According to r2SCAN meta-GGA, the (11$\bar{2}$0) face of calcium vanadium germanide (CaVGe$_{3}$) (space group P6$_{3}$/mmc, No. 194) (12.3 Å film) (remark: doubtful: the cells may be in different spin or electronic states, so their differences needn't come from the stated change) has an electron work function of 4.50 eV.

At the PET-OMat-S (machine-learned potential) level, intermetallic Nb$_{2}$RhAl$_{3}$ (10$\bar{1}$0) (space group P6$_{3}$/mmc, No. 194) (13.5 Å film) shows a specific surface energy of 1.81 J/m².